Q: What does ωB97M-V/C-PCM//B3LYP-D4 give for the Ti-O bond-breaking step in the wet etch of TiF<sub>3</sub>-OSi(OH)<sub>3</sub> (cluster model of Ti silicate) by aqueous HF with H<sub>3</sub>O⁺ (3 additional explicit water molecules, 1 M preassociated etchant, incoming ligand binds to the metal first) (remark: this method missed its lab check; includes the metal's uptake of water; the metal may hold too few waters; forms with a further bridge, which can be much lower, were left out)?
A: The Gibbs energy of the product complex relative to the separated reactants (25 °C) is -42.7 kJ/mol.

Task: estimate the ωB97M-V/SMD//B3LYP-D4 result for the Si–N bond-breaking reaction of Si(NH<sub>2</sub>)(OH)<sub>2</sub>-N(SiH<sub>3</sub>)<sub>2</sub> (a cluster representing silicon nitride) with HF and HCl in water (explicit solvation by 3 extra waters, 1 molar etchant in preassociated form, associative channel) (remark: this method missed its lab check).
Answer: Gibbs energy of the product complex relative to the separated reactants (25 °C) -88.1 kJ/mol

Q: What does ωB97M-V/C-PCM//B3LYP-D4 give for the wet-etch step in which aqueous F⁻ breaks the Si-Ge bond of the SiGe cluster model Si(GeH<sub>3</sub>)(OH)<sub>2</sub>-GeH<sub>3</sub> (2 additional explicit water molecules, 1 M etchant, associative mechanism) (remark: this method missed its lab check)?
A: The Gibbs energy of the product complex relative to the separated reactants (25 °C) is -77.9 kJ/mol.

Q: What does ωB97M-V/SMD//B3LYP-D4 give for aqueous-phase scission of the molybdenum–oxygen bond in MoO<sub>2</sub>(OH)-OMoO<sub>2</sub>OH (a molecular model for MoO<sub>3</sub>) by HF (pathway with the entering group first bound to the metal, at 1 M etchant with 6 more explicit waters) (remark: this method missed its lab check; includes the metal's uptake of water; the metal may hold too few waters; forms with a further bridge, which can be much lower, were left out)?
A: The Gibbs energy of the product complex relative to the separated reactants (25 °C) is 0.1 kJ/mol.

Q: What does ωB97M-V/C-PCM//B3LYP-D4 give for the aqueous cleavage of the Si-Ge bond of Si(OH)3-GeH3 (a cluster model of SiGe) by NH2O⁻ (3 further explicit waters, etchant at 1 mol/L, associative path) (remark: this method missed its lab check)?
A: The Gibbs energy of the product complex relative to the separated reactants (25 °C) is -106.2 kJ/mol.

Q: What does ωB97M-V/SMD//B3LYP-D4 give for the aqueous cleavage of the Ti-N bond of Ti(OH)3-NHTi(OH)3 (a cluster model of the oxidised surface of a nitride of Ti) by two HF (3 additional explicit water molecules, 1 M preassociated etchant, incoming ligand binds to the metal first) (remark: this method missed its lab check; includes the metal's uptake of water; the metal may hold too few waters; forms with a further bridge, which can be much lower, were left out)?
A: The Gibbs energy of the product complex relative to the separated reactants (25 °C) is -177.6 kJ/mol.

Task: estimate the LC-ωPBE-D3(BJ)/SMD//B3LYP-D4 result for the aqueous cleavage of the Si-O bond of Si(OH)3-OGa(OH)2(H2O) (a cluster model of a silicate of Ga) by HF (3 further explicit waters, etchant at 1 mol/L, associative path) (remark: this method missed its lab check; includes the metal's uptake of water; the metal may hold too few waters; forms with a further bridge, which can be much lower, were left out).
Answer: Gibbs energy of the product complex relative to the separated reactants (25 °C) -4.4 kJ/mol

Task: estimate the ωB97M-V/C-PCM//B3LYP-D4 result for the In(OH)<sub>2</sub>(H<sub>2</sub>O)-OGa(OH)<sub>2</sub>(H<sub>2</sub>O) cluster (model of an In-, Ga-, Zn- or Sn-based oxide such as IGZO or ITO) undergoing In-O bond cleavage by HF<sub>2</sub>⁻ in aqueous solution (pathway with the entering group first bound to the metal, at 1 M etchant with 3 more explicit waters) (remark: this method missed its lab check; includes the metal's uptake of water; the metal may hold too few waters; forms with a further bridge, which can be much lower, were left out).
Answer: Gibbs energy of the product complex relative to the separated reactants (25 °C) -88.4 kJ/mol

Q: What does ωB97M-V/C-PCM//B3LYP-D4 give for the cleavage of the Si–N bond in the cluster model Si(OSiH<sub>3</sub>)(NH<sub>2</sub>)<sub>2</sub>–NHSiH<sub>3</sub> of silicon oxynitride by two HF in water (explicit solvation by 3 extra waters, 1 molar etchant in preassociated form, associative channel) (remark: this method missed its lab check)?
A: The Gibbs energy of the product complex relative to the separated reactants (25 °C) is -128.2 kJ/mol.

Task: estimate the LC-ωPBE-D3(BJ)/SMD//B3LYP-D4 result for aqueous-phase scission of the germanium–oxygen bond in GeCl(OH)<sub>2</sub>-OGeH<sub>3</sub> (a molecular model for GeO<sub>2</sub>) by H<sub>3</sub>PO<sub>4</sub> (3 additional explicit water molecules, 1 M etchant, associative mechanism) (remark: this method missed its lab check).
Answer: Gibbs energy of the product complex relative to the separated reactants (25 °C) 21.0 kJ/mol

Task: estimate the r2SCAN-D4/SMD//B3LYP-D4 result for the aqueous cleavage of the Si-Si bond of SiH2(SiH3)-SiH3 (a cluster model of silicon) by F⁻ (6 further explicit waters, etchant at 1 mol/L, associative path) (remark: this method missed its lab check).
Answer: Gibbs energy of the product complex relative to the separated reactants (25 °C) -21.2 kJ/mol

Q: What does ωB97M-V/SMD//B3LYP-D4 give for the wet-etch step in which aqueous F⁻ breaks the Si-Ge bond of the SiGe cluster model SiH<sub>2</sub>(GeH<sub>3</sub>)-GeH<sub>3</sub> (2 additional explicit water molecules, 1 M etchant, associative mechanism) (remark: this method missed its lab check)?
A: The Gibbs energy of the product complex relative to the separated reactants (25 °C) is -29.7 kJ/mol.

Task: estimate the r2SCAN-D4/SMD//B3LYP-D4 result for HCl-induced In–O bond scission in In(OH)<sub>2</sub>(H<sub>2</sub>O)-OSi(OH)<sub>3</sub> (a cluster representing indium silicate) in water (3 additional explicit water molecules, 1 M preassociated etchant, incoming ligand binds to the metal first) (remark: this method missed its lab check; includes the metal's uptake of water; the metal may hold too few waters; forms with a further bridge, which can be much lower, were left out).
Answer: Gibbs energy of the product complex relative to the separated reactants (25 °C) -82.7 kJ/mol

Task: estimate the PBE0-D3(BJ)/SMD//B3LYP-D4 result for aqueous-phase scission of the indium–phosphorus bond in In(OH)<sub>2</sub>(H<sub>2</sub>O)-PH<sub>2</sub> (a molecular model for InP) by HF (pathway with the entering group first bound to the metal, at 1 M etchant with 4 more explicit waters) (remark: this method missed its lab check; includes the metal's uptake of water; the metal may hold too few waters).
Answer: Gibbs energy of the product complex relative to the separated reactants (25 °C) 12.4 kJ/mol

Task: estimate the ωB97M-V/SMD//B3LYP-D4 result for the aqueous oxidation of the Si-H bond of Si(SiH<sub>3</sub>)<sub>2</sub>(OH)-H (a cluster model of silicon) by H<sub>2</sub>O<sub>2</sub> with HCl (multi-step oxidation pathway, 3 extra explicit waters, 1 mol L⁻¹ pre-associated etchant) (remark: this method missed its lab check).
Answer: Gibbs energy of the product complex relative to the separated reactants (25 °C) -428.6 kJ/mol

Task: estimate the ωB97M-V/SMD//B3LYP-D4 result for the NH₃-facilitated splitting of the Si–N linkage of Si(OH)₃-NHSi(OH)₃ (a molecular model of silicon nitride) by water in aqueous media (plus 3 explicit H2O, etchant conc. 1 M, proceeding associatively) (remark: this method missed its lab check).
Answer: Gibbs energy of the product complex relative to the separated reactants (25 °C) -14.9 kJ/mol

Task: estimate the PBE0-D3(BJ)/SMD//B3LYP-D4 result for the aqueous cleavage of the In-O bond of In(OH)2(H2O)-OIn(OH)2(H2O) (a cluster model of In2O3) by Cl⁻ (3 further explicit waters, etchant at 1 mol/L, a path on which the metal first binds the new group) (remark: this method missed its lab check; a structure keeps a stray imaginary mode; includes the metal's uptake of water; the metal may hold too few waters; forms with a further bridge, which can be much lower, were left out).
Answer: Gibbs energy of the product complex relative to the separated reactants (25 °C) -20.9 kJ/mol

Task: estimate the DLPNO-CCSD(T)/CBS//B3LYP-D4 plus ωB97M-V/SMD solvation result for the aqueous cleavage of the Si-Si bond of SiH(SiH3)2-SiH3 (a cluster model of silicon) by F⁻ (2 further explicit waters, etchant at 1 mol/L, associative path) (remark: this method missed its lab check).
Answer: Gibbs energy of the product complex relative to the separated reactants (25 °C) -16.0 kJ/mol

Q: What does r2SCAN-D4/SMD//B3LYP-D4 give for the aqueous cleavage of the Si-Si bond of SiF-Si at a corner of a ten-atom cage cut from silicon and capped with H, as on a (111) face (a cluster model of silicon) by F⁻ with NH4⁺ (3 further explicit waters, etchant at 1 mol/L, its parts already together, associative path) (remark: this method missed its lab check)?
A: The Gibbs energy of the product complex relative to the separated reactants (25 °C) is -56.6 kJ/mol.

Q: What does ωB97M-V/SMD//B3LYP-D4 give for aqueous-phase scission of the silicon–oxygen bond in Si(OH)<sub>2</sub>F-OSiH<sub>3</sub> (a molecular model for SiO<sub>2</sub>) by HF (6 additional explicit water molecules, 1 M etchant, associative mechanism) (remark: this method missed its lab check)?
A: The Gibbs energy of the product complex relative to the separated reactants (25 °C) is 17.9 kJ/mol.

Q: What does r2SCAN-D4/SMD//B3LYP-D4 give for the aqueous cleavage of the Si-O bond of Si(OH)3-OAs(OH)2 (a cluster model of arsenic-doped oxide) by two HF (explicit solvation by 3 extra waters, 1 molar etchant in preassociated form, associative channel) (remark: this method missed its lab check)?
A: The Gibbs energy of the product complex relative to the separated reactants (25 °C) is -11.0 kJ/mol.

Task: estimate the ωB97M-V/SMD//B3LYP-D4 result for the cleavage of the Si-N bond in SiF<sub>3</sub>-N(SiH<sub>3</sub>)<sub>2</sub> (a Si3N4 model cluster) by aqueous F⁻ (2 additional explicit water molecules, 1 M etchant, associative mechanism) (remark: this method missed its lab check).
Answer: Gibbs energy of the product complex relative to the separated reactants (25 °C) -70.3 kJ/mol

Q: What does r2SCAN-D4/SMD//B3LYP-D4 give for the aqueous-phase reaction of OH⁻ with SiH(SiH<sub>3</sub>)<sub>2</sub>-SiH<sub>3</sub> (Si cluster model) that breaks the Si-Si bond (microsolvated with 1 extra H2O, 1 mol·L⁻¹ etchant, associative (via adduct)) (remark: this method missed its lab check; with so few waters the separated reactants lie too high, so the etchant seems too reactive)?
A: The Gibbs energy of the product complex relative to the separated reactants (25 °C) is -64.9 kJ/mol.

Task: estimate the ωB97M-V/SMD//B3LYP-D4 result for the aqueous-phase reaction of HF<sub>2</sub>⁻ with Si(OH)<sub>3</sub>-SiH(SiH<sub>3</sub>)<sub>2</sub> (Si cluster model) that breaks the Si-Si bond (3 additional explicit water molecules, 1 M etchant, associative mechanism) (remark: this method missed its lab check).
Answer: Gibbs energy of the product complex relative to the separated reactants (25 °C) -101.8 kJ/mol